| Compound | Space group | System | Method | Remark | Result |
|---|---|---|---|---|---|
| ZrHfO4 | No. 7 | hydrogen-gallium pair (H_i–Ga_Hf), alloy with ordered site occupancies, energetically preferred defect structure taken separately for each charge | DD-r2SCAN | not checked against measurements | relaxation volume (charge -2, Fermi level at the valence band top) 3.1 Å³; relaxation volume (charge -2, Fermi level at the conduction band bottom) -1.2 Å³; slope of the formation energy with tensile biaxial strain in the (001) plane (charge -2, Fermi level at the valence band top) -45 meV/%; slope of the formation energy with tensile strain under uniaxial stress along [100] (charge -2, Fermi level at the valence band top) 36 meV/% |
| Si2N2O | Cmc21 | interstitial He, in the lowest form on its migration path | DFT-PBEsol | not checked against measurements | relaxation volume (charge 0) 3.6 Å³ |